At the PBEsol level, ordered Sc₂SiTe₀.₅Se₀.₅ (#10) shows an enthalpy of mixing ΔH_mix from the R3̄m end members Sc₂SiTe and Sc₂SiSe of 17.27 meV atom⁻¹.